derived from AMSET without the carriers' screening of phonons (r²SCAN's bands fitted to HSE06's, with spin-orbit coupling), and from the phonons' Boltzmann equation (r²SCAN+rVV10) run on CdBiI2 in P-3m1, temperature: 300 finished: peak figure of merit with electrons at 600 K for the lattice scaled from 300 K = 0.65
r2SCAN run on PtPdMgBaO6(11-24) surface in P-31m finished: surface energy = 1.23 J/m²
LDA run on TiSc4O8 in Amm2 finished: bulk modulus = 157 GPa
r²SCAN+rVV10 run on TmTlTe2(0001) surface in R-3m, another cut (remark: may be polar) finished: surface energy = 0.72 J/m²
Boltzmann equation in PET-MAD, on a structure that the potential relaxed and DFT didn't run on Zn4MgS5 in I-4, temperature: 300 finished: share of the lattice thermal conductivity that is tunnelling between modes at 300 K by the Boltzmann equation in a learned potential = 0.72 %, share of the heat-carrying phonons' scattering that is by four-phonon collisions at 300 K by the Boltzmann equation in a learned potential = 12.1 %, free path beyond which half of the heat is carried at 300 K by the Boltzmann equation in a learned potential = 361.3 nm, lattice thermal conductivity along a at 300 K by the Boltzmann equation in a learned potential = 23.09 W/(m K), lattice thermal conductivity along b at 300 K by the Boltzmann equation in a learned potential = 23.09 W/(m K), lattice thermal conductivity along c at 300 K by the Boltzmann equation in a learned potential = 21.02 W/(m K)
BSE on r²SCAN run on (NO)(SO3F) in P1 finished: linear dichroism of the N K edge = 25.35 Mb, depth of the N K edge's first peak under the conduction band by the Bethe-Salpeter equation = 6.1 eV
r²SCAN+U run on TiCuNa2O4 in C2/m finished: density = 4.32 g/cm³, energy above competing phases = 29 meV/atom
r2SCAN run on Co2ZrH4 in Fd-3m finished: computed band gap = 0.00 eV